Computed values

r2SCAN gives Al2Mg5 [C2/m] an aluminum 3p occupation number per atom of 3.3 and an occupied Al 3p band centre relative to E_F of -2.75 eV.